Computed values

1. alpha-elemental tin (Fd-3m), +1.2% biaxial strain in the (001) plane: MACE-MPA-0 (machine-learned potential) energy relative to the unstrained structure 1.292 meV atom⁻¹, average in-plane stress (tensile positive) 0.475 GPa
2. PbHf$_3$ (Pm-3m): HISS lowest zone-center optical phonon frequency (negative if imaginary) 94.48 cm-1
3. Ga$_2$Pd$_2$Ge (P-3m1): r2SCAN meta-GGA density 8.547 g/cm3, mean distance to the closest neighbouring atom 2.526 angstrom, lattice parameter a 4.261 angstrom, c 5.251 angstrom, average Pd-site bond length (11 nearest neighbors) 2.730 angstrom
4. Fe$_4$RuNb (F-43m): PBEsol+DMFT calculated band gap E$_g$ 0.00 eV
5. C$_2$H$_3$CuClN (P2$_1$/m), on the lattice of C2H3AuClN: rVV10 (remark: without LO-TO splitting) maximum zone-center phonon frequency (no LO-TO splitting) 3022 cm-1
6. ordered PbS$_{0.375}$Se$_{0.5}$Te$_{0.125}$ (R3m): r2SCAN meta-GGA density 7.861 g/cm3, mean distance to the closest neighbouring atom 3.043 angstrom, lattice parameter a 4.346 angstrom, c 85.13 angstrom, average first-shell bond length around the Pb site 3.064 angstrom
7. In$_6$Cu$_2$YLa (Amm2): HSE06 hybrid DFT density of states N(E) averaged over approximately E$_F$ ± 0.2 eV 0.202 states/eV per atom
8. GaAl2BSb4 (R3m): PET-OMat-S (machine-learned potential) shear modulus (VRH average) 30.11 GPa, polycrystalline Young's modulus (Hill) 76.06 GPa, single-crystal elastic constant C11 93.27 GPa, single-crystal elastic constant C12 32.29 GPa, single-crystal elastic constant C13 29.36 GPa, single-crystal elastic constant C33 114.8 GPa
9. Sr2In3Sn (Cm): DFT (PBEsol) electron-phonon resistivity at 300 K 61.5 micro-ohm cm
10. Y$_4$AsP$_2$Se (P2/m): HSE06 hybrid DFT average volume per atom 23.4 Å^3/atom
11. TaTiLaO$_6$ (P-31c), +1% biaxial strain in the (0001) plane, other dimensions held: DD-PBE0 calculated minimum direct band gap 5.686 eV
12. Mg$_4$SrS$_2$O$_3$ (Cm): r2SCAN meta-GGA calculated band gap E$_g$ 2.75 eV
13. W$_4$Si$_3$C (Fmm2): PET-MAD-S 1.6 (machine-learned potential) enthalpy of formation 0.16 eV atom⁻¹
14. ZrSe2 (R-3m), -1.5% biaxial strain in the (0001) plane: BEEF-vdW energy relative to the unstrained structure 4.726 meV atom⁻¹, average in-plane stress (tensile positive) -1.785 GPa
15. LaWO4 (Cmmm): HSE06 hybrid DFT (remark: doubtful: a missing or small moment may come from starting with too little spin, or none) density of states N(E) averaged over approximately E$_F$ ± 0.2 eV 0.346 states/eV per atom
16. Sr$_2$CaAs$_2$ (P-3m1): PET-MAD-S 1.6 (machine-learned potential) enthalpy of formation -1.30 eV atom⁻¹
17. CaGe$_2$Ir$_2$ (I4/mmm): rSCAN average volume per atom 18.6 Å^3/atom
18. TaRbSBr$_4$ (C2): rVV10 (remark: doubtful) directionally averaged hole effective mass (harmonic mean) 1.721 mₑ
19. Co$_4$Si (I4/m), -1.5% uniaxial strain along [001], other dimensions held: r2SCAN meta-GGA density of states N(E) averaged over approximately E$_F$ ± 0.2 eV 0.776 states/eV per atom, spin polarization ratio near the Fermi energy -56.18 %, largest local spin magnetic moment μ$_{spin}$ 1.650 Bohr magnetons, energy relative to the unstrained structure 2.147 meV atom⁻¹, uniaxial stress (tension positive) -3.860 GPa
20. CaSiSeO$_6$ (P312), on the lattice of CaGeSeO6: SevenNet-0 (machine-learned potential) (remark: without LO-TO splitting) maximum zone-center phonon frequency (no LO-TO splitting) 736 cm-1
21. SnSi7 (I-42m), at 4 GPa: vdW-DF3-opt1 average volume per atom 20.9 Å^3/atom
22. GaNi$_2$Pd (P4/mmm), on the lattice of PdNi2Al: r2SCAN meta-GGA mean distance to the closest neighbouring atom 2.561 angstrom, average Ga-site bond length (12 nearest neighbors) 2.585 angstrom
23. hexagonal close-packed platinum: DFT (PBEsol) average band velocity magnitude at E$_F$ 3.579 10⁵ m/s
24. InHCl (I4/mmm), at 2 GPa: r2SCAN meta-GGA lowest zone-center optical phonon frequency (negative if imaginary) 32.24 cm-1